Simulation summary

With DFT-r2SCAN, we obtain for the (101) ordered CoGe0.4Si0.6 surface in P4/mmm, no. 123 (10.8 Å slab) a net spin moment of 0.23 μB per atom.
Calculations on MoSSe in P-3m1, no. 164 with DFT (LDA) (remark: doubtful: it includes the strain energy of another functional's geometry) yield a ΔEf of -0.89 eV atom⁻¹.
With DFT-PBEsol, we obtain for the (11-20) GaAl2Sb3 surface in P3m1, no. 156 (6.6 Å slab) an ionisation energy of 4.73 eV.
Calculations on the (10-10) NiAs-type chromium(II) telluride surface in P6_3/mmc, no. 194 (10.5 Å slab) with revPBE yield a net spin moment of 1.88 μB per atom.
With DFT-PBE, we obtain for Rb2PtCl3Br3 in R3m a ΔEf of -1.20 eV atom⁻¹.
With DFT-PBE, we obtain for Ba2HfZrS6 in P4/mmm, no. 123 a length of lattice vector a of 7.112 angstrom, a c lattice constant of 5.029 angstrom, a crystallographic density Dx of 4.810 g/cm³, an average nearest-neighbour interatomic distance of 2.719 angstrom and a S–neighbour distance averaged over the 2 closest atoms of 2.514 angstrom.
Calculations on the (11-20) TiTaCAl surface in R3m, no. 160 (7.7 Å slab) with DFT-PBE yield an average nearest-neighbour interatomic distance of 2.263 angstrom, a slab thickness between the outermost nuclei of 6.157 angstrom and a minimum interatomic distance of 2.036 angstrom.
With SevenNet-0+D3(BJ) (machine-learned potential), we obtain for HfTiN2Br2 in P21/m a G_Hill of 24.85 GPa, a Young's modulus (Voigt–Reuss–Hill average) of 62.23 GPa, a max. Γ phonon freq. (computed cell) of 687.3 1/cm and a νH of 0.252.